First-principles data

When WHfS3Se (No. 156) is calculated with optB88-vdW, the density of electronic states g(E) within roughly 0.2 eV on either side of the Fermi level is 0.261 states/eV per atom.

We ran LDA on NbAg (No. 194) and found that its density of electronic states g(E) within roughly 0.2 eV on either side of the Fermi level is 1.125 states/eV per atom and its Fermi-surface average of vF is 2.429 10⁵ m/s.

When Mn3Co3Ga2 (No. 115) is calculated with PBE, the density of electronic states g(E) within roughly 0.2 eV on either side of the Fermi level is 1.125 states/eV per atom, the spin polarisation near the Fermi level is -24.52 % and the maximum site-projected spin moment is 2.538 μ_B.

When Mn2Fe2PtNi5 (No. 99) (+1% uniaxial strain along [001]) is calculated with PBE, the density of electronic states g(E) within roughly 0.2 eV on either side of the Fermi level is 1.011 states/eV per atom, the spin polarisation near the Fermi level is -40.57 %, the maximum site-projected spin moment is 3.345 μ_B, the strain energy per atom is 0.403 meV atom⁻¹ and the uniaxial stress (+ tensile, − compressive) is 0.912 GPa.

We ran PBE+U on a free-standing 2D crystal of Fe2OTe (remark: doubtful: the cells may differ in a second way, such as a distortion that only some of them made, so their differences needn't come from the stated change) and found that its density of electronic states g(E) within roughly 0.2 eV on either side of the Fermi level is 0.397 states/eV per atom, its spin polarisation near the Fermi level is 27.83 % and its maximum site-projected spin moment is 3.523 μ_B.

We ran MS2 on HfRuN2 (No. 187) (on the lattice of HfZrN2) and found that its density of electronic states g(E) within roughly 0.2 eV on either side of the Fermi level is 0.761 states/eV per atom.

We ran PBEsol on MnFe3 (No. 123) and found that its density of electronic states g(E) within roughly 0.2 eV on either side of the Fermi level is 1.019 states/eV per atom, its spin polarisation near the Fermi level is 43.05 % and its maximum site-projected spin moment is 2.200 μ_B.

When Au6InSn (No. 123) is calculated with PBEsol, the density of electronic states g(E) within roughly 0.2 eV on either side of the Fermi level is 0.310 states/eV per atom.

We ran PBE on CaAg4As2 (No. 166) and found that its density of electronic states g(E) within roughly 0.2 eV on either side of the Fermi level is 0.109 states/eV per atom.

We ran PBEsol on ScTaN2 (No. 194) (+0.75% shear strain between [11-20] and [0001]) and found that its density of electronic states g(E) within roughly 0.2 eV on either side of the Fermi level is 0.018 states/eV per atom, its strain energy per atom is 0.399 meV atom⁻¹ and its shear stress σs is 1.582 GPa.

When a free-standing 2D crystal of NiPS3 is calculated with WC (remark: doubtful), the density of electronic states g(E) within roughly 0.2 eV on either side of the Fermi level is 0.589 states/eV per atom.

When a free-standing 2D crystal of TiSe2 (+1.5% biaxial strain in its plane) is calculated with r2SCAN, the density of electronic states g(E) within roughly 0.2 eV on either side of the Fermi level is 0.128 states/eV per atom, the strain energy per atom is 3.474 meV atom⁻¹ and the avg. in-plane σ2D (tension > 0) is 1.227 N/m.

When Cs2TlNiF6 (Fm-3m) (at 5 GPa) is calculated with LDA, the density of electronic states g(E) within roughly 0.2 eV on either side of the Fermi level is 0.183 states/eV per atom, the spin polarisation near the Fermi level is 99.96 % and the maximum site-projected spin moment is 0.938 μ_B.

When NbZr2O6 (No. 71) is calculated with PBEsol, the density of electronic states g(E) within roughly 0.2 eV on either side of the Fermi level is 0.648 states/eV per atom.

When CaMgTi2P4 (No. 123) is calculated with PBE, the density of electronic states g(E) within roughly 0.2 eV on either side of the Fermi level is 0.327 states/eV per atom, the shear modulus (VRH average) is 50.50 GPa, the VRH-averaged elastic modulus E is 127.6 GPa, the c11 is 193.0 GPa, the c12 is 33.81 GPa and the c13 is 36.86 GPa.

When TiMo (No. 65) (-0.5% uniaxial strain along [010]) is calculated with LDA, the density of electronic states g(E) within roughly 0.2 eV on either side of the Fermi level is 1.116 states/eV per atom, the Fermi-surface average of vF is 4.758 10⁵ m/s, the strain energy per atom is 0.455 meV atom⁻¹ and the uniaxial stress (+ tensile, − compressive) is -0.799 GPa.